First-principles data

DFT-r2SCAN run on interstitial H near the Si(001)/HfO2 interface, 3.7 Å into the Si from interface 1, the upper (001) face of Si against HfO2, bonded to 2 Si at charge +1, bonded to 1 Si at charge -1, Fermi level at the VBM of Si, against H2 molecules (remark: one site in one model; not checked against measurements) finished: E^f (q = +1) = 0.94 eV, E^f (q = 0) = 1.45 eV
DFT-HSE06 run on As on Ga's site near the interface of Al2O3 on As-terminated In0.5Ga0.5As(001), 8.4 Å into the In0.5Ga0.5As from interface 2, the lower As-terminated (001) face of In0.5Ga0.5As against Al2O3, at a site bonded to 4 As (remark: one site in one model; this method missed its lab check) finished: energy of the +2/+1 transition level relative to the valence-band edge of In0.5Ga0.5As = 0.19 eV, depth of the (+2/+1) level below the In0.5Ga0.5As conduction band minimum = 0.33 eV, E(+2/+1) − EV, with EV of amorphous Al2O3 = 3.77 eV, trap depth below the conduction band of amorphous Al2O3, +2/+1 transition = 1.66 eV, energy of the +1/0 transition level relative to the valence-band edge of In0.5Ga0.5As = 0.45 eV, depth of the (+1/0) level below the In0.5Ga0.5As conduction band minimum = 0.07 eV
rev-vdW-DF2//r2SCAN+rVV10 run on CoSi2(111) terminating in a Si-Co-Si sandwich layer, without adsorbates, reaction HfCl4 → HfCl3* + Cl*, 1.10 nm² surface unit cell (remark: r2SCAN+rVV10 missed its lab check on barriers; a higher saddle may lie on the way; an unconfirmed saddle) finished: ΔE‡ (from the adsorbed state) = -0.01 eV, saddle-point energy relative to the isolated reactants = -0.80 eV
optB88-vdW//rev-vdW-DF2 run on CH2NH* → CHNH* + H* on Cu(111) (remark: not checked against measurements) finished: ΔE_rxn (species adsorbed separately) = 0.56 eV